Computed values

Task: estimate the rigid-ion Morse (force field) result for Ba₂O₆TiZr (space group No. 225).
Answer: average volume per atom 13.7 Å^3/atom